QSGW run on In2SnTe (I-42d) finished: minimum direct band gap (QSGW) = 0.32 eV